Calculated properties

GaN, Cd-Zn pair (Cd_Ga–Zn_Ga), 0 charge state, S = 1, near-C1 symmetry by HSE06 => sum of Cd atomic spin populations 0.07 electrons, sum of Ga atomic spin populations -0.05 electrons, sum of N atomic spin populations 1.95 electrons, sum of Zn atomic spin populations 0.03 electrons